Calculated properties

compound; space group; system; measured; method; remark; result
(010) TiNbGe4 surface; No. 38; 7.4 Å film; -; MACE-MPA-0 (machine-learned potential); -; surface energy 1.64 J/m²
ordered W0.5Mo0.5Se0.5Te1.5; No. 156; neutral Mo(W), 24-atom cell; -; RPBE; -; "calculated widest gap near the Fermi level 0.692 eV; calculated gap between filled and empty levels 0.692 eV"
HgS (mercury sulfide); No. 186; Al(Hg) (site 2 of 3), 1 in 18; -; DFT-PBE; -; "lattice constant a 4.231 Å; lattice constant c 20.66 Å; mean distance from the doped site to its 4 nearest neighbours 2.319 Å; change in volume per atom -0.805 %"
SnSi2Ge3; Cmc21; -; -; DFT-PBEsol; -; "highest zone-centre vibration of the computed cell 399.2 cm⁻¹; energy of mixing from SiGe and SnGe in the P63mc structure 6.756 meV/atom"
(110) LaPtGe surface; No. 109; 6.1 Å film; -; DFT-PBE; -; density of states within about 0.2 eV of the Fermi level 0.713 states/eV per atom
ordered In0.5Ga0.5Se; No. 8; 2D form, 1 layer; -; DFT (LDA); doubtful; ionization potential 5.49 eV
TaC (tantalum carbide); No. 186; neutral C(i), 32-atom cell, C-rich; -; DFT-PBEsol; -; formation energy 1.81 eV
GeSb2Se2Te2; No. 160; -; -; rev-vdW-DF2; -; "lattice constant a 4.161 Å; lattice constant c 39.89 Å"
Mg5ZnO6; No. 38; Li(Mg) (site 4 of 5), 10% Li; -; DFT (r2SCAN); -; "lattice constant a 4.168 Å; lattice constant b 3.483 Å; lattice constant c 18.08 Å; mean distance from the doped site to its 5 nearest neighbours 2.081 Å; change in volume per atom -1.064 %"
WMo2; Fmmm; (010) surface, 11.1 Å film; -; DFT (LDA); -; density of states within about 0.2 eV of the Fermi level 0.799 states/eV per atom
(001) Ba2MnO3 surface; No. 15; 12.7 Å film; -; rigid-ion Morse (force field); not the ground state; surface energy 0.88 J/m²
ordered AlP0.5Sb0.5; No. 6; -; -; TPSS; doubtful: it includes the strain energy of another functional's geometry; formation energy -0.33 eV per atom
AuAlSe2; No. 31; 2D form, 1 layer; -; HSE06@PBE; doubtful; electron affinity 4.20 eV
(110) ordered Zr0.5Ti0.5Si2 surface; No. 12; 7.0 Å film; -; DFT-PBE; doubtful: it includes the strain energy of another functional's geometry; surface energy 1.87 J/m²
(11-20) ordered PbS0.5Se0.5 surface; No. 166; 8.5 Å film; -; PW91; doubtful: it includes the strain energy of another functional's geometry; surface energy 0.25 J/m²
Fe (iron); No. 225; -; Fe (α, Im-3m): shear modulus = 82 GPa (293 K), Young's modulus = 210 GPa (293 K), Poisson's ratio = 0.29 (298 K); MEAM (force field); -; "shear modulus (Hill average) 42.90 GPa; Young's modulus (Hill average) 118.8 GPa; elastic constant C11 193.4 GPa; elastic constant C12 162.0 GPa; elastic constant C44 81.80 GPa; Poisson's ratio (Hill average) 0.385"
(101) C16 Zr2Fe surface; -; 10.4 Å film; -; PET-OMat-S (machine-learned potential); -; surface energy 1.63 J/m²
ordered GaTe0.5Se0.5; No. 164; -; -; PET-OMAD-S+D3(BJ) (machine-learned potential); -; formation energy -0.36 eV per atom
BaSrO2; P4/mmm; (110) surface, 5.4 Å film; -; PBE+rVV10L; -; ionization potential 2.90 eV
Hf2Nb4B3C2; No. 5; -; -; DFT-PBE; -; "density 8.898 g/cm³; mean distance to the nearest neighbour 2.232 Å; lattice constant a 5.669 Å; lattice constant b 9.756 Å; lattice constant c 5.643 Å; β of the conventional cell 110.1 °"
Rb2SBr3I3; R3m; Sr substituting for Rb (site 1 of 2), 25% Sr; -; DFT-PBEsol; doubtful; "net spin moment of the cell 0.111 μB; largest spin moment on one atom 0.030 μB"
GeSiO4; C2221; Sb substituting for Ge, 1 in 4; -; DFT-PBEsol; -; "lattice constant a 6.918 Å; lattice constant b 7.280 Å; lattice constant c 7.356 Å; mean distance from the doped site to its 4 nearest neighbours 1.983 Å; change in volume per atom 5.390 %"
hexagonal Laves phase CaMg2; -; neutral V(Mg) (12-fold site), 36-atom cell; -; WC; -; density of states within about 0.4 eV of the Fermi level 0.668 states/eV per atom
HfZr2CN2; No. 164; -; -; PET-OMat-S (machine-learned potential); -; lowest optical phonon at the zone centre (negative if imaginary) 101.2 cm⁻¹